{"formula": "CaLaAgSi3", "sg": "Fmmm", "case": "neutral Si interstitial, 24-atom cell, from the pure elements", "xc": "DFT-LDA", "remark": "doubtful: it includes the strain energy of another functional's geometry", "energy of formation [eV]": 1.50}
{"formula": "Zn3Rb2O4", "sg": "C2/c, no. 15", "case": "neutral Zn vacancy (site 2 of 2), 36-atom supercell, elemental reference states", "xc": "hybrid DFT (HSE06)", "remark": "doubtful: it includes the strain energy of another functional's geometry", "energy of formation [eV]": 6.10}
{"formula": "SnPb3S4", "sg": "R-3m, no. 166", "case": "neutral Sn vacancy, 32-atom supercell, elemental reference states", "xc": "hybrid DFT (HSE06)", "remark": "doubtful: it includes the strain energy of another functional's geometry", "energy of formation [eV]": 1.87}
{"formula": "Ga4In3As7", "sg": "R3, no. 146", "case": "neutral antisite As on the In sublattice, 28-atom supercell, elemental reference states", "xc": "SCAN", "remark": "doubtful: it includes the strain energy of another functional's geometry", "energy of formation [eV]": 2.00}
{"formula": "YLa2Mg", "sg": "P4mm, no. 99", "case": "neutral antisite Y on the La sublattice (next to 8 La and 4 Y), 32-atom supercell, elemental reference states", "xc": "r2SCAN-L", "remark": "doubtful: it includes the strain energy of another functional's geometry", "energy of formation [eV]": 0.04}
{"formula": "Cu5Ge", "sg": "C2/m, no. 12", "case": "neutral antisite Ge on the Cu sublattice (site 2 of 3), 36-site supercell, μ_Cu at the Cu-rich limit", "xc": "PET-OMat-S (machine-learned potential)", "energy of formation [eV]": 0.38}
{"formula": "AgScLa2", "sg": "P4mm, no. 99", "case": "neutral antisite Sc on the Ag sublattice, 32-atom supercell, elemental reference states", "xc": "MACE-MPA-0 (machine-learned potential)", "energy of formation [eV]": 0.87}
{"formula": "ZnCaTeO5", "sg": "C2/c, no. 15", "case": "neutral antisite Zn on the Te sublattice, 32-atom supercell, elemental reference states", "xc": "DFT (r2SCAN)", "energy of formation [eV]": 6.74}